Calculated properties

At the r2SCAN meta-GGA level, Cu₇Ag (C2/m, #12) shows an interband ε2 (0.5 eV) of 9.1, an interband ε2 (0.75 eV) of 2.3, an interband ε2 (1 eV) of 0.90, an interband ε2 (1.25 eV) of 0.44, an interband ε2 (1.5 eV) of 0.32 and an interband ε2 (2 eV) of 6.9.